According to HSE06, tetragonal intermetallic TiNbIn in I4mm, #107 (remark: doubtful: the cell is unstable against strain in DFT) has an elastic constant C11 of 125.5 GPa, an elastic constant C12 of 186.9 GPa, an elastic constant C13 of 96.99 GPa, an elastic constant C33 of 186.9 GPa and an elastic constant C44 of 96.82 GPa.

According to MACE-MPA-0 (machine-learned potential), BePb4S5 in R-3m has an elastic constant C11 of -368.4 GPa, an elastic constant C12 of 483.3 GPa, an elastic constant C13 of 49.30 GPa, an elastic constant C33 of 94.38 GPa and an elastic constant C44 of -58.33 GPa.

According to r²SCAN, tetragonal LaCu$_2$BiO$_2$Te$_2$ in P4mm, #99 has an elastic constant C11 of 140.8 GPa, an elastic constant C12 of 43.39 GPa, an elastic constant C13 of 50.12 GPa, an elastic constant C33 of 89.76 GPa and an elastic constant C44 of -114.7 GPa.

At the SevenNet-0 (machine-learned potential) level, hexagonal RbBrF$_2$ in P6$_3$/mmc, #194 shows an elastic constant C11 of 17.74 GPa, an elastic constant C12 of 10.87 GPa, an elastic constant C13 of 16.33 GPa, an elastic constant C33 of 52.43 GPa and an elastic constant C44 of 0.22 GPa.

According to PET-MAD-S 1.6 (machine-learned potential), RbCs2As in Fm-3m has an elastic constant C11 of 10.33 GPa, an elastic constant C12 of 14.86 GPa and an elastic constant C44 of 11.92 GPa.

At the PET-OMAD-S (machine-learned potential) level, cubic intermetallic TiNbAl$_2$ in Fm$\bar{3}$m, #225 (remark: doubtful: the cell is unstable against strain in DFT) shows an elastic constant C11 of 58.58 GPa, an elastic constant C12 of 163.5 GPa and an elastic constant C44 of 64.82 GPa.

According to PET-OMAD-S+D3(BJ) (machine-learned potential), hexagonal Ba$_3$NP in P6$_3$/mmc, #194 (remark: doubtful: the cell is unstable against strain in DFT) has an elastic constant C11 of 86.84 GPa, an elastic constant C12 of 21.94 GPa, an elastic constant C13 of 14.80 GPa, an elastic constant C33 of 96.19 GPa and an elastic constant C44 of -29.08 GPa.

According to MACE-MPA-0 (machine-learned potential), trigonal potassium silver iridium hydride K$_2$AgIrH$_6$ in P$\bar{3}$m1, #164 has an elastic constant C11 of 27.57 GPa, an elastic constant C12 of 14.10 GPa, an elastic constant C13 of 0.53 GPa, an elastic constant C33 of 137.8 GPa and an elastic constant C44 of -4.47 GPa.

At the HSE06 level, hexagonal LiICl$_2$ in P6$_3$/mmc, #194 (remark: doubtful: the cell is unstable against strain in DFT) shows an elastic constant C11 of 22.70 GPa, an elastic constant C12 of 10.74 GPa, an elastic constant C13 of 11.20 GPa, an elastic constant C33 of 91.69 GPa and an elastic constant C44 of -1.82 GPa.

At the PET-OMat-S (machine-learned potential) level, tetragonal iridium palladium germanide Ir$_2$PdGe$_3$ in P4/mmm, #123 shows an elastic constant C11 of 207.9 GPa, an elastic constant C12 of 111.9 GPa, an elastic constant C13 of 124.5 GPa, an elastic constant C33 of 192.5 GPa and an elastic constant C44 of -5.22 GPa.

At the SevenNet-0 (machine-learned potential) level, tetragonal palladium platinum germanide PdPtGe in P4/nmm, #129 shows an elastic constant C11 of 172.7 GPa, an elastic constant C12 of 149.4 GPa, an elastic constant C13 of 142.6 GPa, an elastic constant C33 of 230.7 GPa and an elastic constant C44 of -77.14 GPa.

At the GGA-PBEsol level, cubic cesium lithium antimonide Cs$_2$LiSb in F$\bar{4}$3m, #216 (remark: doubtful: the cell is unstable against strain in DFT) shows an elastic constant C11 of 28.16 GPa, an elastic constant C12 of 11.00 GPa and an elastic constant C44 of -16.79 GPa.

At the GGA-PBEsol level, cubic intermetallic TiIrZnCu in F$\bar{4}$3m, #216 (remark: doubtful: the cell is unstable against strain in DFT) shows an elastic constant C11 of 174.2 GPa, an elastic constant C12 of 194.0 GPa and an elastic constant C44 of 69.81 GPa.

According to PET-MAD-S 1.6+D3(BJ) (machine-learned potential), trigonal PSCl in P3m1, #156 has an elastic constant C11 of 0.33 GPa, an elastic constant C12 of 132.2 GPa, an elastic constant C13 of 6.84 GPa, an elastic constant C33 of 36.10 GPa and an elastic constant C44 of 11.59 GPa.

At the PET-OMAD-S (machine-learned potential) level, LiIrS2 in P63/mmc shows an elastic constant C11 of 168.6 GPa, an elastic constant C12 of 70.72 GPa, an elastic constant C13 of 39.73 GPa, an elastic constant C33 of 120.0 GPa and an elastic constant C44 of -17.77 GPa.

At the PET-OMat-S (machine-learned potential) level, trigonal chromium niobium tungsten nitride CrNbWN$_3$ in P3m1, #156 (remark: not the ground state) shows an elastic constant C11 of 488.1 GPa, an elastic constant C12 of 150.0 GPa, an elastic constant C13 of 125.7 GPa, an elastic constant C33 of 584.9 GPa and an elastic constant C44 of -1006 GPa.